Relaxed structures from a DFT study of a regular Al-O bond near the interface of amorphous Al2O3 on monolayer WSe2

They can include metastable forms and reference structures, such as a clean host or a free molecule. Learned potentials proposed many of the starting structures, and made any amorphous part.

A reaction's end (Al64H10O100Se32W16), relaxed in HSE06+D3(BJ):
222
Lattice="13.1978 0 0 0 11.4296 0 0 0 19.3007" pbc="T T T"
Se 7.674 1.41 1.442
Se 6.008 4.26 1.443
Se 4.369 7.097 1.433
Se 7.679 7.102 1.435
Se 2.712 9.981 1.447
Se 6.016 9.974 1.422
Se 9.327 9.975 1.437
Se 1.089 1.387 1.507
Se 4.361 1.405 1.455
Se 10.966 1.381 1.511
Se 2.709 4.248 1.467
Se 9.318 4.267 1.487
Se 12.617 4.256 1.504
Se 1.069 7.112 1.469
Se 10.977 7.112 1.459
Se 12.628 9.99 1.453
W 2.735 0.445 3.127
W 9.305 0.443 3.114
W 12.624 0.439 3.143
W 6.018 0.451 3.087
W 1.079 3.3 3.147
W 4.368 3.307 3.114
W 7.659 3.323 3.098
W 10.959 3.299 3.14
W 2.734 6.154 3.109
W 6.022 6.163 3.096
W 9.322 6.17 3.116
W 12.613 6.165 3.129
W 1.072 9.028 3.108
W 4.368 9.008 3.073
W 7.664 9.012 3.075
W 10.985 9.013 3.094
Se 7.652 1.44 4.73
Se 1.084 7.118 4.747
Se 4.383 7.118 4.747
Se 9.326 9.939 4.713
Se 2.74 9.957 4.75
Se 6.001 9.96 4.713
Se 1.082 1.389 4.793
Se 4.389 1.4 4.767
Se 10.948 1.386 4.788
Se 2.732 4.259 4.785
Se 6.017 4.269 4.762
Se 9.301 4.261 4.773
Se 12.613 4.256 4.793
Se 7.661 7.126 4.752
Se 10.966 7.125 4.775
Se 12.617 9.957 4.771
H 8.002 10.816 6.448
H 7.447 11.291 6.636
H 1.304 7.377 7.069
H 1.707 10.72 7.072
H 9.421 6.108 7.515
O 12.245 0.439 7.758
H 7.303 8.322 7.851
O 6.833 9.168 7.898
O 9.639 10.126 7.877
O 1.407 10.314 7.887
O 1.296 2.109 7.993
O 9.338 5.288 7.997
O 1.219 7.405 8.035
Al 10.546 0.25 8.208
O 6.75 5.966 8.2
O 4.107 7.33 8.183
O 9.026 0.995 8.323
O 11.556 3.098 8.408
O 6.962 3.228 8.38
O 11.897 5.874 8.409
O 12.051 8.824 8.413
Al 7.936 10.728 8.443
O 6.522 0.318 8.463
O 4.181 1.762 8.469
Al 12.869 2.036 8.518
O 4.288 4.551 8.594
Al 5.198 8.753 8.585
Al 12.926 10.411 8.638
O 4.129 10.136 8.691
Al 5.273 3.119 8.777
Al 12.767 7.235 8.785
Al 10.801 4.594 8.886
Al 7.826 4.803 8.872
Al 5.25 6.128 8.964
Al 4.941 0.251 9.086
Al 2.506 1.852 9.137
Al 2.614 7.154 9.102
Al 10.495 9.287 9.148
Al 8.145 2.18 9.184
Al 2.357 10.113 9.444
O 9.199 3.56 9.598
O 11.276 10.874 9.742
O 2.197 5.675 9.926
O 5.802 7.825 9.908
O 9.66 8.048 9.956
O 2.609 0.318 10.076
O 0.629 9.953 10.095
Al 3.489 4.443 10.247
O 8.267 10.323 10.182
O 13.044 1.589 10.293
O 2.769 8.497 10.275
O 2.371 3.019 10.494
O 0.024 7.271 10.528
O 5.187 3.194 10.595
O 7.638 1.591 10.732
O 7.477 4.86 10.719
O 10.525 5.349 10.724
O 4.791 5.723 10.712
O 4.985 0.455 10.823
Al 11.855 0.569 11.22
Al 0.901 5.82 11.185
Al 8.432 8.808 11.194
Al 9.11 4.282 11.302
O 13.151 4.301 11.321
Al 10.581 7.097 11.349
Al 13.074 9.057 11.433
Al 8.451 0.125 11.514
Al 6.037 1.649 11.609
Al 0.798 2.639 11.554
Al 5.906 4.574 11.641
Al 5.643 7.504 11.582
Al 3.402 0.444 11.731
O 10.135 0.765 11.72
O 11.351 8.704 11.754
O 8.977 7.304 12.055
Al 2.87 8.483 12.069
O 6.797 8.768 12.08
O 10.321 3.316 12.217
Al 11.607 4.566 12.216
O 12.52 10.673 12.316
O 1.919 6.068 12.541
O 3.475 10.186 12.459
O 6.953 0.261 12.62
O 1.753 0.854 12.598
O 1.191 8.708 12.609
O 8.969 9.935 12.557
O 12.441 1.687 12.704
O 6.485 3.122 12.707
O 6.325 6.193 12.696
O 11.573 6.322 12.704
O 4.273 7.629 12.7
O 4.187 1.728 12.862
O 1.684 3.307 13.111
O 4.402 4.603 13.08
Al 10.735 9.863 13.12
O 8.618 4.948 13.167
Al 7.981 6.588 13.217
Al 10.479 1.768 13.276
Al 0.208 0.358 13.533
Al 7.263 9.511 13.655
O 8.617 2.048 13.835
Al 2.531 4.957 13.757
Al 2.627 1.813 13.938
Al 7.836 3.614 13.946
O 12.108 4.13 13.865
Al 4.895 6.293 13.861
Al 5.082 3.053 13.964
O 10.702 11.365 14.107
Al 7.396 0.85 14.197
Al 3.833 10.23 14.183
Al 11.707 6.932 14.328
Al 1.068 8.836 14.343
Al 0.375 3.411 14.414
O 7.768 7.882 14.4
O 10.881 8.552 14.42
O 5.465 9.821 14.667
O 0.39 10.412 14.763
O 3.215 0.31 14.909
O 0.833 1.722 14.898
O 6.439 4.167 14.901
O 3.463 6.036 14.883
O 2.766 8.958 14.894
O 7.813 10.723 14.851
O 6.032 1.663 14.976
O 10.87 2.178 15.034
O 3.55 3.054 14.999
O 0.105 7.51 14.995
O 1.301 4.771 15.069
Al 11.103 3.923 15.349
O 10.993 5.806 15.498
O 5.741 6.792 15.511
Al 10.534 0.509 15.784
O 9.292 4.052 15.925
Al 7.457 7.503 16.139
Al 10.465 8.812 16.158
O 12.705 3.48 16.266
Al 4.288 6.289 16.392
Al 5.666 10.023 16.437
O 8.858 1.061 16.463
O 12.142 0.384 16.59
Al 6.516 4.577 16.595
O 9.307 7.574 16.552
O 9.823 10.338 16.589
Al 0.094 10.441 16.585
Al 8.134 10.775 16.596
Al 3.107 0.388 16.676
Al 5.978 1.634 16.745
Al 0.172 1.718 16.683
Al 0.787 4.688 16.74
Al 9.554 5.806 16.69
Al 2.925 8.831 16.705
Al 3.518 3.35 16.753
Al 0.082 7.678 16.814
O 7.674 5.845 16.925
O 12.051 8.939 16.931
O 7.07 9.082 16.873
Al 8.858 2.697 17.018
O 4.744 4.657 17.04
O 3.966 10.255 17.001
O 6.493 0.021 17.131
O 1.404 0.375 17.119
O 1.24 9.039 17.055
O 4.225 1.737 17.195
O 7.052 2.977 17.282
O 1.933 3.522 17.393
O 3.626 7.466 17.395
O 0.26 6.133 17.501
H 11.349 5.674 18.149
O 10.134 2.785 18.202
O 10.431 5.385 18.156
H 11.675 2.28 18.329
H 10.325 3.745 18.349
O 12.668 2.091 18.406
H 13.05 2.836 18.884

A reaction's end (Al64H10O100Se32W16), relaxed in HSE06+D3(BJ):
222
Lattice="13.1978 0 0 0 11.4296 0 0 0 19.3007" pbc="T T T"
Se 4.419 1.336 1.526
Se 7.72 1.335 1.519
Se 2.763 4.181 1.529
Se 6.063 4.187 1.521
Se 1.115 7.044 1.532
Se 4.425 7.03 1.502
Se 7.727 7.038 1.517
Se 11.014 7.045 1.531
Se 2.764 9.913 1.51
Se 6.072 9.91 1.501
Se 9.363 9.909 1.512
Se 12.668 9.92 1.514
Se 1.132 1.324 1.558
Se 10.999 1.315 1.574
Se 9.358 4.197 1.563
Se 12.66 4.193 1.567
W 4.421 8.943 3.142
W 2.78 0.38 3.184
W 6.072 0.382 3.174
W 9.343 0.369 3.196
W 12.67 0.373 3.197
W 1.127 3.235 3.203
W 4.416 3.239 3.183
W 7.707 3.237 3.178
W 11.004 3.233 3.205
W 2.784 6.087 3.171
W 6.071 6.093 3.171
W 9.367 6.099 3.193
W 12.658 6.1 3.193
W 1.118 8.963 3.166
W 7.714 8.95 3.164
W 11.021 8.951 3.16
Se 1.127 1.323 4.845
Se 4.429 1.331 4.835
Se 7.701 1.342 4.84
Se 11 1.316 4.845
Se 2.777 4.193 4.848
Se 6.065 4.194 4.835
Se 9.348 4.184 4.846
Se 1.132 7.053 4.802
Se 4.43 7.052 4.814
Se 7.708 7.056 4.831
Se 11.012 7.065 4.843
Se 2.785 9.894 4.809
Se 6.055 9.9 4.804
Se 9.363 9.881 4.809
Se 12.66 9.894 4.829
Se 12.664 4.19 4.851
H 7.789 10.915 6.485
H 1.747 10.593 7.015
H 1.271 7.357 7.053
H 9.336 6.247 7.494
O 12.303 0.487 7.757
H 7.164 8.186 7.884
O 6.737 9.06 7.883
O 9.675 10.164 7.87
O 1.439 10.346 7.89
O 1.325 2.24 8.009
O 9.3 5.43 7.988
O 1.181 7.452 8.018
Al 10.582 0.216 8.117
O 9.447 1.441 8.128
Al 7.855 10.581 8.077
H 10.693 2.619 8.212
O 6.708 5.991 8.21
O 4.05 7.35 8.177
O 11.511 3.167 8.341
O 6.957 3.269 8.307
O 4.237 1.786 8.435
O 11.936 5.869 8.432
O 12.028 8.862 8.444
O 6.746 0.493 8.528
Al 12.918 2.042 8.51
O 4.243 4.577 8.584
Al 5.117 8.754 8.6
Al 12.946 10.422 8.634
Al 5.278 3.184 8.745
O 4.204 10.235 8.686
Al 12.749 7.278 8.787
Al 7.805 4.821 8.852
Al 10.707 4.763 8.932
Al 8.098 2.083 8.996
Al 5.205 6.153 8.968
Al 5.09 0.324 9.053
Al 2.562 1.907 9.119
Al 2.559 7.206 9.098
Al 10.465 9.355 9.215
Al 2.388 10.193 9.438
O 9.191 3.635 9.513
O 11.303 10.925 9.717
O 2.159 5.722 9.913
O 5.738 7.829 9.912
O 9.659 8.036 9.922
O 2.612 0.39 10.071
O 0.653 10.008 10.092
O 8.32 10.321 10.057
Al 3.443 4.499 10.234
O 2.792 8.568 10.244
O 13.009 1.662 10.263
O 2.386 3.055 10.494
O 0.035 7.318 10.52
O 5.25 3.202 10.554
O 7.751 1.663 10.663
O 7.463 4.878 10.702
O 10.499 5.385 10.713
O 4.754 5.721 10.707
O 5.029 0.524 10.789
Al 8.414 8.835 11.134
Al 11.857 0.597 11.2
Al 0.877 5.848 11.188
Al 9.082 4.258 11.254
O 13.129 4.323 11.299
Al 10.558 7.133 11.342
Al 8.48 0.134 11.408
Al 13.081 9.094 11.414
Al 6.141 1.71 11.519
Al 0.797 2.659 11.565
Al 5.893 4.595 11.623
Al 5.636 7.549 11.59
Al 3.434 0.519 11.709
O 10.149 0.772 11.699
O 11.343 8.745 11.704
O 8.95 7.339 12.027
Al 2.888 8.567 12.044
O 6.785 8.824 12.038
O 10.318 3.328 12.169
Al 11.592 4.587 12.209
O 12.521 10.699 12.295
O 3.494 10.252 12.431
O 6.996 0.321 12.532
O 1.899 6.06 12.538
O 8.968 9.957 12.498
O 1.736 0.898 12.567
O 1.206 8.741 12.584
O 12.444 1.714 12.675
O 6.495 3.144 12.682
O 6.316 6.229 12.673
O 11.561 6.35 12.681
O 4.255 7.665 12.683
O 4.148 1.773 12.856
O 1.664 3.337 13.109
O 4.408 4.624 13.062
O 8.62 4.967 13.149
Al 10.728 9.896 13.087
Al 7.979 6.6 13.192
Al 10.468 1.785 13.254
Al 0.204 0.387 13.518
Al 7.287 9.529 13.617
O 8.623 2.083 13.818
Al 2.521 4.968 13.76
Al 4.882 6.313 13.842
Al 2.608 1.844 13.927
Al 5.072 3.063 13.931
Al 7.834 3.64 13.935
O 12.094 4.156 13.854
Al 7.396 0.879 14.129
O 10.7 11.39 14.082
Al 3.835 10.277 14.164
Al 11.704 6.952 14.312
Al 1.073 8.859 14.323
Al 0.359 3.438 14.417
O 7.767 7.905 14.365
O 10.877 8.574 14.381
O 5.466 9.861 14.634
O 0.389 10.435 14.738
O 7.82 10.76 14.796
O 3.201 0.343 14.894
O 0.821 1.746 14.886
O 6.031 1.678 14.931
O 6.433 4.186 14.881
O 3.456 6.057 14.868
O 2.772 8.992 14.863
O 10.875 2.2 15.007
O 3.539 3.091 14.982
O 0.104 7.532 14.967
O 1.288 4.794 15.07
Al 11.094 3.942 15.345
O 10.99 5.829 15.486
O 5.734 6.823 15.478
Al 10.534 0.533 15.762
O 9.294 4.069 15.921
Al 7.453 7.526 16.106
Al 10.463 8.832 16.125
O 12.695 3.499 16.262
O 8.865 1.083 16.445
Al 4.289 6.315 16.374
Al 5.664 10.047 16.406
O 9.302 7.596 16.517
O 9.819 10.358 16.545
O 12.14 0.406 16.57
Al 6.513 4.594 16.576
Al 0.092 10.463 16.561
Al 8.132 10.803 16.55
Al 3.104 0.414 16.662
Al 0.169 1.739 16.683
Al 5.978 1.655 16.704
Al 3.516 3.376 16.739
Al 0.78 4.706 16.744
Al 9.546 5.828 16.678
Al 2.927 8.857 16.678
Al 0.082 7.698 16.79
O 7.073 9.111 16.827
O 7.665 5.87 16.893
O 12.048 8.959 16.899
Al 8.858 2.713 17.017
O 4.743 4.684 17.022
O 1.239 9.06 17.018
O 3.967 10.282 16.974
O 6.494 0.045 17.089
O 1.402 0.394 17.103
O 4.228 1.762 17.167
O 7.048 2.993 17.256
O 1.928 3.534 17.382
O 3.633 7.498 17.371
O 0.262 6.161 17.489
O 10.129 2.793 18.206
O 10.392 5.406 18.157
H 11.301 5.716 18.196
O 12.674 2.091 18.412
H 11.682 2.282 18.35
H 10.311 3.751 18.366
H 13.061 2.81 18.926
